Within DFT (r2SCAN), InRhSc in Pnma is found to have a density of states at the Fermi energy of 0.37 per eV per atom. Within DFT (r2SCAN), La3Pt5 in C2/m is found to have a density of states at the Fermi energy of 0.40 per eV per atom. Ag3Pd12Fe in P4/mmm was studied in DFT (r2SCAN), where its density of states at the Fermi energy equals 0.93 per eV per atom. AuNi8Sc3 in R3m was studied in DFT (r2SCAN), where its density of states at the Fermi energy equals 0.67 per eV per atom. Within DFT (r2SCAN), AlPd6Mg5 in Immm is found to have a density of states at the Fermi energy of 0.38 per eV per atom. In2AuEu in Cmcm was studied in DFT (r2SCAN), where its density of states at the Fermi energy equals 0.47 per eV per atom. Within DFT (r2SCAN), AlZnPt2Co2Hf2 in P-4m2 is found to have a density of states at the Fermi energy of 0.27 per eV per atom. Within DFT (r2SCAN), Cr2Ir in Fd-3m is found to have a density of states at the Fermi energy of 0.63 per eV per atom. BaCu2AlS4 in I222 was studied in DFT (r2SCAN), where its density of states at the Fermi energy equals 0.11 per eV per atom. palladium cobalt oxide delafossite was studied in r²SCAN+U, where its density of states at the Fermi energy equals 0.12 per eV per atom. Zn3Ru in I4/mmm was studied in DFT (r2SCAN), where its density of states at the Fermi energy equals 0.39 per eV per atom. Within DFT (r2SCAN), Zr3MnSe6 in R-3 is found to have a density of states at the Fermi energy of 0.35 per eV per atom.